## gaseous BEt2⁺, singlet, cation of: diethylboron
ωB97X-D3(BJ) results
Hirshfeld charge on the B atom: 0.49 e
Hirshfeld charge on each ethyl ligand: 0.25 e

## C15 CuBe2
HSE06 results
remark: not checked against measurements
product ρλ of resistivity and mean free path (constant mean free path): 13.1 ×10⁻¹⁶ Ω m²

## Ni at the Σ5 (001) twist grain boundary in fcc Rh, one solute atom per 0.72 nm²
r²SCAN results
remark: only its sign was checked against measurements
Rice-Wang change in the work of separation per solute atom (negative if embrittling) (solute at its most stable site on either fracture surface): -0.02 eV
change in the work of separation per area (solute at its most stable site on either fracture surface): 0.00 J/m²

## antimonselite (antimony(III) selenide), Sb-site Na, on the 4c site with 6 Se neighbours at a mean 2.95 Å
DD-RSH-CAM results
remark: a further charge may be stable
highest stable charge: 0.00 e
lowest stable charge: -2 e